First-principles data

[HSE] Mg₃Si₂ [P4/mbm], neutral krypton interstitial defect (Krᵢ), 40-atom supercell, Si-rich conditions (remark: doubtful: it includes the strain energy of another functional's geometry): defect formation energy = 4.56 eV